First-principles data

We ran r²SCAN on 3C-SiC (space group F-43m) doped with 1.8×10²¹ cm⁻³ Sb occupying 3.7% of the C sites (periodic dopants in the neutral charge state, lattice vectors of the r2SCAN-relaxed undoped host) (remark: the same calculation in HSE06 missed its lab check) and found that its change from spin-orbit coupling in the optical effective mass (undoped host with as many electrons in rigid bands) is 0.0 %. When interstitial O in amorphous InGaZnO4 (cooled at 270 K/ps) (at a site where it rests at charge 0 as a peroxide ion, with O bonded to Ga at 2.10 Å, In at 2.19 Å, Ga at 2.28 Å, and O bonded to In at 2.22 Å, In at 2.24 Å, Fermi level at the conduction band minimum, against ½O2) is calculated with HISS (remark: a learned potential made the glass; not checked against measurements, and a related check on crystals missed; one site in one model; includes a lasting rearrangement of the glass), the formation energy (charge -2) is -2.14 eV.